KNaPaCl6 [P-31c] / r2SCAN+rVV10 / nearest neighbours (Pa–Cl): 2.65 Å / nearest neighbours (Na–Cl): 2.78 Å / nearest neighbours (K–Cl): 3.09 Å
Cs3Ho3US8 [R-3m] / r2SCAN+rVV10 / mean electron effective mass: 4.70 electron masses
AgAu7In2Sb2 [C2/m] / r2SCAN meta-GGA / theoretical band gap with spin-orbit coupling: 0.00 eV
LaGaSe2 [Pmc21] / r2SCAN+rVV10 / electron density of states mass: 1.4 m_e / effective density of conduction states at 300 K: 4.3e+19 per cm³ / distance to the next conduction band: 0.49 eV / hole mass: 0.42 m_e / hole density of states mass: 0.52 m_e / effective density of valence states at 300 K: 9.3e+18 per cm³